First-principles data

According to r2SCAN meta-GGA, the LiCaMgSiN$_3$(11-1) surface [C2/m] has an E$_{surf}$ of 1.33 J/m².
According to r2SCAN meta-GGA, the (10-10) surface of MnOs3 [P63/mmc] has an E$_{surf}$ of 2.87 J/m².
According to r2SCAN meta-GGA, the (110) surface of Cu2ZnSiSe2S2 [Pc] has an E$_{surf}$ of 0.33 J/m².
According to r2SCAN meta-GGA, the (010) surface of MgV2O6 [P-1] has an E$_{surf}$ of 0.51 J/m².
At the r2SCAN+rVV10 level, the GaSbTe(001) surface [Pnma] shows an E$_{surf}$ of 0.43 J/m².
According to r2SCAN+rVV10, the Tl$_2$Cu$_2$SnTe$_4$(100) surface [Ibam] has an E$_{surf}$ of 0.33 J/m².
According to r2SCAN meta-GGA, the Sr$_4$Zn$_3$Si$_5$(11-28) surface [P-6m2] has an E$_{surf}$ of 0.82 J/m².
According to r2SCAN meta-GGA, the (100) surface of PdSe [P42/m] has an E$_{surf}$ of 0.80 J/m².
According to r2SCAN meta-GGA, the Fe$_8$Si(101) surface [I4/mmm] has an E$_{surf}$ of 2.35 J/m².
According to r2SCAN meta-GGA, the TlAs(100) surface [C2/m] has an E$_{surf}$ of 0.11 J/m².
At the r2SCAN+rVV10 level, the MnIr$_2$(310) surface [Cm] shows an E$_{surf}$ of 2.85 J/m².
According to r2SCAN meta-GGA, the (210) surface of Al2O3 [Pbcn] has an E$_{surf}$ of 1.75 J/m². Experimentally, Al2O3 (phase not stated) has a mean surface energy of 0.9 J/m².